Q: What does DFT-PBEsol give for the (10-11) surface plane of Cr2Pd2C [R-3m] (slab thickness = 9.6 Å)?
A: The surface energy is 2.17 J/m².

Task: estimate the LAK result for Na substituting for Sr in SrAg5 [F-43m] (1 in 4).
Answer: density of states within about 0.4 eV of the Fermi level 0.339 states/eV per atom

Q: What does DFT-PBEsol give for Sc2Zr2SeS5 [Pm]?
A: The bulk modulus is 46 GPa.

Task: estimate the hybrid DFT (HSE06) result for the point defect V(P)× in Ca2Au2PSb [P3m1] (24-atom simulation cell) (remark: doubtful).
Answer: density of states within about 0.4 eV of the Fermi level 0.128 states/eV per atom